{"formula": "hydroxylated monoclinic HfO2(-111), with 2.3 terminal OH and 2.3 bridging OH per nm²", "case": "band of the Si-O stretch of O bonded to three Hf and Si (mixed with the bend of OH bonded to two Hf; 2 modes per cell) at the reacting site after the step O-H* + Si2Cl6 → O-Si(SiCl3)Cl2* + HCl (SiCl3 = trichlorosilyl), 1.3 nm² cell", "xc": "r2SCAN+rVV10", "remark": "such values missed their lab check in r2SCAN+rVV10; the product may have lower forms", "lower end of the band's harmonic frequency range [cm^-1]": 666, "ν̃_harm of the band's highest-wavenumber component [cm^-1]": 681}
{"formula": "hydroxylated α-cristobalite SiO2(101) (single silanols, 4.9 OH/nm²)", "case": "band of the rock of CH3 bonded to Si (the highest in wavenumber of 3 such; 3 modes per cell) at the reacting site before the step O-SiMe3* + AlMe3 → O-AlMe2* + SiMe4 (earlier: SiMe3(NMe2) binds at O-H and loses NMe2 as HNMe2), 1.6 nm² cell", "xc": "r2SCAN+rVV10", "remark": "such values missed their lab check in r2SCAN+rVV10", "lower end of the band's harmonic frequency range [cm^-1]": 852, "ν̃_harm of the band's highest-wavenumber component [cm^-1]": 875, "ν̃_harm (E ⊥ surface) [cm^-1]": 875, "harmonic frequency for in-plane polarization [cm^-1]": 855}